Computed values

PET-OMAD-S (machine-learned potential) gives chalcopyrite-type ZnSiP<sub>2</sub> a mean atomic volume of 18.7 A^3/atom.
BEEF-vdW predicts that Ag<sub>2</sub>HgSiSSe<sub>3</sub> [Cm, no. 8] has a lowest optical-branch frequency at the BZ center (negative for an imaginary mode) of 19.27 cm^-1.
GGA-PBEsol gives In3NP2 [C222] a formation energy per atom of -0.03 eV/atom.
LDA gives Mg<sub>2</sub>CdSc<sub>6</sub>In<sub>3</sub> [C2/m, no. 12] a mean atomic volume of 20.9 A^3/atom.
r²SCAN gives PtSi<sub>3</sub>C<sub>3</sub>Sn [Pm, no. 6] a ⟨d⟩ from the Pt site to its 4 NNs of 2.324 angstrom.
HSE06 gives NaTl2AlF6 [Fm-3m] a computed direct gap E<sub>g</sub>,dir of 5.679 eV.
HSE06 gives AuMg<sub>2</sub>GaO<sub>4</sub> [I-42m, no. 121] (fixed AgMg<sub>2</sub>GaO<sub>4</sub> cell) an avg. NN distance r<sub>NN</sub> of 1.943 angstrom and a ⟨d⟩ from the Au site to its 4 NNs of 2.324 angstrom.
PET-OMat-S (machine-learned potential) predicts that Ru<sub>2</sub>CuAl<sub>3</sub> [P4/mmm, no. 123] has a mean atomic volume of 13.5 A^3/atom.